First-principles data

Formula & Space group & Method & Modulus of rigidity (Hill average) [GPa] & Young's modulus (Voigt–Reuss–Hill average) [GPa] & Second-order elastic constant C11 [GPa] & Second-order elastic constant C12 [GPa] & Second-order elastic constant C13 [GPa] & Second-order elastic constant C33 [GPa] \\
\hline
HfVO4 & #166 & SevenNet-0 (machine-learned potential) & 82.39 & 223.2 & 362.0 & 198.3 & 207.5 & 350.3 \\